Computed values

compound & symmetry & case & functional & remark & result \\
\hline
cubic nickel monoaluminide (NiAl) & Pm$\bar{3}$m, #221 & randomly distributed substitutional Ta on Al sites, defect concentration 24% on the Al sublattice, 11.8 per 100 sites overall, FM starting configuration & PBEsol & - & typical nearest-neighbor distance d(Ta–Ta) 2.92 Å; typical separation of Ta from its nearest Al neighbour 2.88 Å; typical separation of Ta from its nearest Ni neighbour 2.51 Å; typical nearest-neighbor distance d(Al–Al) 2.84 Å; typical separation of Al from its nearest Ni neighbour 2.47 Å; typical nearest-neighbor distance d(Ni–Ni) 2.81 Å \\
amorphous In-Ga-Zn-O (In:Ga:Zn = 2:1:2) & - & Zn atom (bonded to 4 O and 1 H; to 4 O without the defect; 1.97 Å from the defect) at an O vacancy with one H 2.2 Å away (charge -1; as H on metal; the missing O was bonded to 3 In and 1 Ga; the metals nearest to the vacant site are Ga at 1.6 Å, In at 2.2 Å, In at 2.5 Å, In at 2.5 Å and Ga at 3.4 Å) & r2SCAN & such values missed their lab check; a learned potential made the glass; it may ionize in a larger cell; metals trap two of the electrons, and in HSE06 such forms are almost never as stable as charge +1 & zinc-67 quadrupolar coupling C_Q 25.5 MHz; electric field gradient asymmetry parameter 0.46 \\
CH3 adsorbed on Si-terminated IrSi(011) (axes b < a < c) precovered with 2.5 CH2CHCH2 per nm² & - & 1.57 nm² cell & RPBE//rev-vdW-DF2 & the same calculation in rev-vdW-DF2 missed its lab check on clean surfaces; the layer rearranges into a higher form than its reference, and a lower one may exist & adsorption energy (negative values indicate binding) -1.71 eV; adsorption energy relative to that on the clean surface (positive = destabilized) 0.59 eV \\
GaAlAs$_{2}$ (P-4m2) with a substitutional Si concentration of 6.8×10²⁰/cm³ (6.25% of Ga lattice sites) & - & ordered alloy supercell, periodic charge-neutral doping, pristine r2SCAN lattice constants, SOC not included & HSE06 on r2SCAN geometries & this method missed its lab check & theoretical electron-induced band gap change in the pristine host (jellium model, equal carrier density) -0.018 eV \\
abstraction reaction RhH(PF$_{3}$)$_{4}$ + Cl → Rh(PF$_{3}$)$_{4}$ + HCl in the gas phase & - & - & ωB97X-D3(BJ) & - & bond length r(Rh–H) (reactant 1, reacting bond) 1.59 Å; Mayer bond order of the reacting Rh-H bond in the first reactant 0.77; Hirshfeld partial charge on the Rh atom of the first reactant -0.02 e \\
cubic indium sesquioxide (In$_{2}$O$_{3}$) & Ia$\bar{3}$, #206 & bixbyite structure, shear on (011) along [100], other stress components relaxed & r2SCAN & - & change in volume when sheared to 1.4% strain 0.0 %; change in volume when sheared to 3.5% strain 0.0 %; change in volume when sheared to 7% strain 0.1 %; change in volume when sheared to 10.5% strain 0.2 %; change in volume when sheared to 14% strain 0.3 %; change in volume when sheared to 17.5% strain 0.6 % \\
otherwise H-covered 3C-SiC(001)-2×1 & - & reaction SiCl4(g) → SiCl3* + Cl* (dissociative adsorption) at the two atoms of one dimer (bare Si and bare Si), 1.52 nm² cell & rev-vdW-DF2//r2SCAN+rVV10 & r2SCAN+rVV10 missed its lab check on barriers & activation barrier from the adsorbed state 0.17 eV; saddle-point energy relative to the separated reactants -0.23 eV; activation energy of the reverse reaction 2.40 eV; energetic span of the reaction path (largest rise from any state to a later one) 0.17 eV \\
amorphous In-Ga-Zn-O (In:Ga:Zn = 3:1:1) & - & O atom (neighbours Ga at 1.91 Å (which has 4 O), Zn at 2.05 Å (4 O), In at 2.27 Å (5 O), In at 2.32 Å (5 O); 2.73 Å from the defect) at an O vacancy (charge 0; the missing O was bonded to 3 In; nearest metals In at 1.7 Å, In at 1.9 Å, In at 2.0 Å, In at 3.6 Å and Zn at 3.7 Å) & LAK with a full core hole on r2SCAN geometries & such values missed their lab check; a learned potential made the glass & O K-edge absorption onset shift relative to the same atom without the defect -0.44 eV; O K-edge XAS centroid shift vs. the same atom in the defect-free structure -0.08 eV \\
SnF$_{4}$ (001) surface & - & ligand transfer F* + TiCl4 → Cl* + TiFCl3, which hands Cl to a top Sn atom (originally bonded to 6 F; already with 1 Cl in place of as many F), A = 1.65 nm² per surface cell & ωB97M-V//r2SCAN+rVV10 & r2SCAN+rVV10 missed its lab check on barriers; a lower path may exist; the saddle may be that of another motion & intrinsic activation energy (relative to the adsorbed reactant) 0.71 eV; transition-state energy vs. reactants at infinite separation 0.29 eV; E$_{TS}$ − E$_{products}$(ads) 0.08 eV \\
cubic molybdenum (Mo) & Im$\bar{3}$m, #229 & W-F complex (substitutional W and off-center substitutional F on two Mo sites), 3.44 Å pair in a 108-site cell, parent sites 2.73 Å apart, no host atom common to both first shells, F–Mo coordination number 5 & RPBE on rescaled r2SCAN geometries & the same calculation in r2SCAN missed its lab check on indium's pairs in Cu and Ag; may include binding to the vacancy beside F & binding energy (positive for attraction) -0.049 eV \\
inward diffusion of O at the Ru(10-11) surface & - & 1.5 O atoms/nm², from its most stable site up to 2.15 Å deep to that 2.15 to 4.3 Å deep & RPBE + harmonic transition-state theory on rescaled rev-vdW-DF2 geometries and vibrations & the same calculation in rev-vdW-DF2 missed its lab check & log₁₀(k/s⁻¹) at 200 °C -10.2; log₁₀(k/s⁻¹) at 300 °C -6.1; log₁₀(k/s⁻¹) at 400 °C -3.3 \\
gaseous Rh(C2H5)(acac)(cod)I & - & acac: acetylacetonate, cod: 1,5-cyclooctadiene & ωB97X-D3(BJ) & - & μ 5.81 D \\